Calculated properties

Calculations on interstitial H atom in the vicinity of the a-Y2O3/a-SiO2 interface (d = 3.8 Å from interface 1 into a-Y2O3, bonding: 1 O (q = +2), 3 Y (q = -1)) with HSE06 (remark: one site in one model; a metastable level; includes a wider rearrangement of the stack; the H stays a proton, with its electrons on the stack's own atoms; not converged with the cell's size; this method missed its lab check) yield a thermodynamic charge-state transition energy (+1/0) measured from the valence band top of amorphous Y2O3 of 4.07 eV, a (+1/0) charge transition level below the CBM of amorphous Y2O3 of 1.09 eV, a thermodynamic charge-state transition energy (+1/0) measured from the valence band top of amorphous SiO2 of 5.63 eV and a (+1/0) charge transition level below the CBM of amorphous SiO2 of 1.84 eV.